With DFT (PBEsol), we obtain for MgZr4Cu in P4/mmm a calculated band-gap energy of 0.0 eV.
With PBEsol+DMFT, we obtain for CrF6Tl in #148 a largest paramagnetic-state d-shell local moment at long times of 2.932 Bohr magnetons and a largest unscreened (instantaneous) d-shell local moment of 3.021 Bohr magnetons.
Calculations on Cu3Ni4Zn in #139 with DFT (r2SCAN) yield an enthalpy of formation of 0.0 eV per atom.
With HISS, we obtain for the (001) surface of CoTeO3 in Pnma (7.9 Å film) (remark: not the ground state) a calculated band-gap energy of 4.4 eV.
With optB88-vdW, we obtain for a neutral Si antisite on the Ge site (SiGe) (site 3 of 5) in Ge5SiSn4 in #8 (30 atoms per supercell) a density of states within about 0.4 eV of the Fermi energy of 0.101 states/eV per atom.
With r²SCAN+SOC, we obtain for CuPdSc2 in #123 an enthalpy of formation of -0.6 eV per atom.
Calculations on the (010) surface plane of Al3Ga2Mg2 in #12 (d_slab = 10.1 Å) with DFT (r2SCAN) yield a surface energy γ of 1.0 J/m^2.
With DFT (r2SCAN), we obtain for the (110) surface plane of Ag4Au in #139 (d_slab = 4.1 Å) a work function φ of 4.6 eV.
Calculations on Cu3Ni2Pt2Ru in #107 with DFT (PBEsol) yield a V/N of 12 Å3/atom.
With hybrid DFT (HSE06), we obtain for Bi2CdRa2 in #72 a calculated max. energy gap near E_F of 0.534 eV and a calculated energy of the lowest unoccupied state relative to the highest occupied state of 0.534 eV.
With hybrid DFT (HSE06), we obtain for an Al-on-Sn substitution (AlSn) (6-fold site) in CuMn2Sn2 in #51 (12.5% Al-doped) a density of states within about 0.4 eV of the Fermi energy of 0.332 states/eV per atom, a spin polarisation in the vicinity of the Fermi level of -12.79 %, a total magnetic moment per cell of 30.78 Bohr magnetons and a maximum spin magnetic moment on a single atom of 4.148 Bohr magnetons.
Calculations on a neutral Au antisite on the Cs site (AuCs) in AuBiCs2 in #63 (32 atoms per supercell) with hybrid DFT (HSE06) yield a calculated max. energy gap near E_F of 1.099 eV and a calculated energy of the lowest unoccupied state relative to the highest occupied state of 1.099 eV.
With HISS, we obtain for neutral Cu at an interstitial site (Cu_i) in BaO6PtRu in #149 (27 atoms per supercell) a total magnetic moment per cell of 9 Bohr magnetons and a maximum spin magnetic moment on a single atom of 1.858 Bohr magnetons.
With DFT (PBEsol), we obtain for the (10-11) surface plane of Mn7Nb6 in #166 (d_slab = 8.2 Å) a surface energy γ of 3.2 J/m^2.
With DFT (PBEsol), we obtain for the (110) surface plane of In2SSe in #31 (d_slab = 11.4 Å) an electron affinity (EA) of 4.8 eV.
Calculations on Mg substituting for Mn in CrMnAs in P4/nmm (1 in 8) with DFT (PBEsol) yield a density of states within about 0.4 eV of the Fermi energy of 0.832 states/eV per atom, a spin polarisation in the vicinity of the Fermi level of -2.33 %, a total magnetic moment per cell of 2.517 Bohr magnetons and a maximum spin magnetic moment on a single atom of 2.878 Bohr magnetons.
Calculations on Al3In4N7 in #119 with DFT (PBEsol) yield a calculated max. energy gap near E_F of 0.767 eV and a calculated energy of the lowest unoccupied state relative to the highest occupied state of 0.767 eV.
With HSEsol, we obtain for the (100) surface plane of BrHSTl2 in #11 (d_slab = 18.0 Å) an ionization potential (IP) of 5.4 eV.
Calculations on a Ni-on-Zn substitution (NiZn) in Se3Y4Zn in #221 (substituted fraction x = 1/4) with DFT (PBEsol) (remark: doubtful) yield a substitutional energy of 0.5 eV.
Calculations on AgInSe3Sn in #63 with DFT (r2SCAN) yield a cell parameter a of 3.948 Å, a lattice constant b of 14.21 Å and a lattice parameter c of 10.97 Å.
Calculations on Ca6MgGa in C2/m with DFT (PBEsol) yield a density of states within about 0.4 eV of the Fermi energy of 0.887 states/eV per atom.
With r²SCAN+D3(BJ), we obtain for a freestanding sheet of MoSSe3W in #6 (1 ML) (remark: doubtful) an electron affinity (EA) of 4.1 eV.
Calculations on the (010) surface plane of Al2As2InN in #8 (d_slab = 5.6 Å) with DFT-LDA yield an electron affinity (EA) of 4.6 eV.
With DFT (PBEsol), we obtain for a thin (110)-oriented layer of CaIrY (thickness: approx. 7 Å) a cell parameter a of 4.754 Å, a lattice constant b of 6.723 Å, an average distance from each atom to its closest neighbor of 2.793 Å and a vertical height h between the lowest and highest atoms of 5.163 Å.